Simulation summary

BEEF-vdW gives BCCoGd (Cc, no. 9) a density of states within about 0.4 eV of the Fermi level of 0.570 states/eV per atom, a spin polarisation near the Fermi level of 3.45 % and a largest spin moment on one atom of 6.769 μB.
GGA-PBEsol gives BaIrGa2 (P63/mmc) a density of states within about 0.4 eV of the Fermi level of 0.703 states/eV per atom.
LDA predicts that Ba substituting for Y in tetragonal YC2 (I4/mmm) (1 in 8) has a density of states within about 0.4 eV of the Fermi level of 0.265 states/eV per atom.
HSE06 gives As_Si (8-fold site) in Hf5Si4 (P6_3/mcm, no. 193) (4.17% As-doped) a density of states within about 0.4 eV of the Fermi level of 0.330 states/eV per atom.
GGA-PBEsol predicts that Ru substituting for Co in PuCo2 (Fd-3m) (6.25% Ru) (remark: doubtful) has a density of states within about 0.4 eV of the Fermi level of 2.259 states/eV per atom, a spin polarisation near the Fermi level of 71.16 %, a net spin moment of the cell of 26.18 μB and a largest spin moment on one atom of 4.474 μB.
HSE06 gives Be substituting for Pd in Pd2In3 (P-3m1) (1 in 18) a density of states within about 0.4 eV of the Fermi level of 0.215 states/eV per atom.
BEEF-vdW gives Hg_Ga in Co2GaY2 (C2/m, no. 12) (1 of 6 replaced) a density of states within about 0.4 eV of the Fermi level of 0.975 states/eV per atom, a spin polarisation near the Fermi level of -16.95 % and a largest spin moment on one atom of 0.572 μB.
HISS predicts that Hf3Co6B3Si2Ge (Fmm2) has a density of states within about 0.4 eV of the Fermi level of 0.223 states/eV per atom and an energy of mixing from HfCo2BSi and HfCo2BGe in the I4mm structure of 2.911 meV/atom.
LDA gives V_S^{×} (site 2 of 5) in NbS5Se3W3 (P3m1, no. 156) (36-atom supercell) a density of states within about 0.4 eV of the Fermi level of 0.251 states/eV per atom.
r2SCAN+rVV10 predicts that Ga_Ta (site 1 of 3) in Se2Ta (P-6m2, no. 187) (25% Ga-doped) has a density of states within about 0.4 eV of the Fermi level of 0.622 states/eV per atom.
r²SCAN predicts that CaMg8Y3 (P3m1, no. 156) has a density of states within about 0.4 eV of the Fermi level of 0.862 states/eV per atom.
GGA-PBEsol gives Fe2Ni5 (C2/c, no. 15) a density of states within about 0.4 eV of the Fermi level of 1.057 states/eV per atom, a spin polarisation near the Fermi level of -56.71 %, a shear modulus (Hill average) of 92.25 GPa, a Young's modulus (Hill average) of 242.6 GPa, a largest spin moment on one atom of 2.654 μB and a Poisson's ratio (Hill average) of 0.315.
SOGGA gives Nb_Rh^{×} in Co2NbRh (P4/mmm, no. 123) (32-atom supercell) a density of states within about 0.4 eV of the Fermi level of 0.978 states/eV per atom.
r²SCAN gives a neutral Ga-on-Zn antisite (site 2 of 2) in MgIr4Zn2Ga (P4/mmm) (32-atom cell) a density of states within about 0.4 eV of the Fermi level of 0.436 states/eV per atom.
GGA-PBEsol predicts that Ni substituting for Fe in Fe2TlS2 (I4/mmm) (1 in 10) has a density of states within about 0.4 eV of the Fermi level of 0.645 states/eV per atom.
mBEEF gives V_Ga^{×} (site 2 of 5) in Ga5N3P2 (R3m, no. 160) (30-atom supercell) a density of states within about 0.4 eV of the Fermi level of 0.266 states/eV per atom.
HSE06 predicts that Mg4IrNiIn2 (P-6m2) has a density of states within about 0.4 eV of the Fermi level of 0.399 states/eV per atom.
GGA-PBEsol gives Pd_Al^{×} in AlPd2Sr (P6_3/mmc, no. 194) (32-atom supercell) a density of states within about 0.4 eV of the Fermi level of 0.437 states/eV per atom.
r²SCAN gives AlBaGeHgZn (C2, no. 5) a density of states within about 0.4 eV of the Fermi level of 0.299 states/eV per atom and an energy of mixing from BaZn2AlGe and BaHg2AlGe in the Imm2 structure of -28.27 meV/atom.
r²SCAN gives Ba_Rb in F6HgNaRb2 (I4/m, no. 87) (1 of 6 replaced) a density of states within about 0.4 eV of the Fermi level of 0.458 states/eV per atom.
HSE06+D3(BJ) gives PdNb2S6 (C2/m) a density of states within about 0.4 eV of the Fermi level of 0.074 states/eV per atom.
GGA-PBEsol predicts that Sb_Ge in GeLaSeY (R3m, no. 160) (1 of 7 replaced) has a density of states within about 0.4 eV of the Fermi level of 0.285 states/eV per atom.
r²SCAN predicts that Zr_Hf in CHfN2Ti2 (P-3m1, no. 164) (25% Zr-doped) has a density of states within about 0.4 eV of the Fermi level of 0.329 states/eV per atom.
GGA-PBEsol gives Y6AsSb5 (C2/m) a density of states within about 0.4 eV of the Fermi level of 0.161 states/eV per atom.
LDA (VWN) predicts that ScZr3O (Pm-3m) has a density of states within about 0.4 eV of the Fermi level of 1.012 states/eV per atom.
GGA-PBEsol gives Zn_Ti in hcp Ti (1 of 36 replaced) a density of states within about 0.4 eV of the Fermi level of 1.246 states/eV per atom.
MS-B86bl predicts that A15 Cr3Ir has a density of states within about 0.4 eV of the Fermi level of 1.328 states/eV per atom.
r²SCAN predicts that a neutral C vacancy (next to 4 Hf and 2 V) in VHf4TaC6 (P1) (36-atom cell) has a density of states within about 0.4 eV of the Fermi level of 0.259 states/eV per atom.
r²SCAN gives Hf3Zr2CN4 (C2/m) a density of states within about 0.4 eV of the Fermi level of 0.275 states/eV per atom.
r²SCAN predicts that V_Ag^{×} (next to 8 Ag and 4 Au) in Ag2Au (I4_1/amd, no. 141) (24-atom supercell) has a density of states within about 0.4 eV of the Fermi level of 0.288 states/eV per atom.
r2SCAN-L gives V_Au^{×} (4-fold site) in AlAu2GaY (P4/nmm, no. 129) (30-atom supercell) a density of states within about 0.4 eV of the Fermi level of 0.478 states/eV per atom.
GGA-PBEsol gives Sn_Hg in Ag3Hg (Pm-3m, no. 221) (1 of 8 replaced) a density of states within about 0.4 eV of the Fermi level of 0.268 states/eV per atom.